Calculated properties

When the trigonal NaO₄Ti₅ (0001) surface in P3̄m1, trigonal is calculated with r2SCAN+rVV10, the surface energy σ is 1.24 J m⁻². We ran r²SCAN on LiTi2O2N in P63/mmc and found that its ΔH_f is -2.55 eV/atom.